| compound | symmetry | method | result |
|---|---|---|---|
| tetragonal Ba2HfCrO6 | P4/mmm | GGA-PBE | ρ 7.303 g/cm³; mean NN distance 2.165 angstrom; a-axis lattice constant 4.110 angstrom; c lattice constant 8.092 angstrom; average nearest-neighbor distance at the 6-coordinate Cr site 2.009 angstrom |
| La2NiLiSb4 | P-4m2 | GGA-PBE | ρ 6.854 g/cm³; mean NN distance 2.929 angstrom; a-axis lattice constant 4.459 angstrom; c lattice constant 10.12 angstrom; average nearest-neighbor distance at the 4-coordinate Li site 2.622 angstrom |